Calculated properties

crystal & case & functional & remark & free surface segregation energy E_seg (bulk Ru substitutional reference, as-cleaved solute site, exothermic negative) [eV] \\
\hline
P-doped (10-11)[1-210] symmetric tilt GB in hcp Ru & 0.66 nm² per solute atom & r2SCAN & not checked against measurements & -2.39 \\